Computed values

When AlHf2 in I4/mmm is calculated with HSE, the bulk modulus is 118 GPa.
We ran GGA-PBEsol on Heusler GaMnCo2 (under uniaxial strain of +4.5% in the [111] direction, other dimensions fixed) and found that its lowest ω_opt(Γ) (< 0 if imaginary) is 195.4 cm-1.
When In2PSb in R3m is calculated with HSE, the G_VRH is 27.51 GPa, the E_VRH is 70.43 GPa, the stiffness matrix element C11 is 93.74 GPa, the stiffness matrix element C12 is 34.17 GPa, the stiffness matrix element C13 is 29.91 GPa and the stiffness matrix element C33 is 105.7 GPa.
When SnHf2 in I4/mmm is calculated with HSE, the lowest ω_opt(Γ) (< 0 if imaginary) is 144.1 cm-1.
When Mo3TaTi2 in Cmmm (under uniaxial strain of +1% in the [100] direction) is calculated with EAM (force field) (remark: without LO-TO splitting), the highest Γ-point phonon frequency is 277 cm-1.
We ran BEEF-vdW on Ba2CoAl in R3m (on the lattice of Ba2CoGa) and found that its density of states within about 0.2 eV of the Fermi energy is 1.207 states/eV per atom and its mean Fermi velocity ⟨vF⟩ is 2.080 10⁵ m/s.
When CaB2S4 in Cccm is calculated with GGA-PBEsol, the G_VRH is 33.55 GPa, the E_VRH is 83.11 GPa, the ν (Hill average) is 0.239, the polycrystalline P-wave velocity is 6.139 km/s and the S-wave velocity of the polycrystalline material is 3.597 km/s.
When Si5CGe4 in I-4m2 (under 6 GPa pressure) is calculated with MACE-MPA-0 (machine-learned potential), the atomic volume is 18.0 Å^3/atom.